Computed values

monoclinic ordered In0.5Al0.125Ga0.375P0.75As0.25 (No. 6) was studied in GFN1-xTB (tight binding), where its formation energy referenced to the R3m phases of In2Ga2P3As and In2Al2P3As equals -10.64 meV atom⁻¹. Within HSE06+D3(BJ), monoclinic ordered In0.5Al0.25Ga0.25P0.75As0.25 (No. 6) (remark: doubtful: it includes the strain energy of another functional's geometry) is found to have a formation energy referenced to the R3m phases of In2Ga2P3As and In2Al2P3As of 0.616 meV atom⁻¹.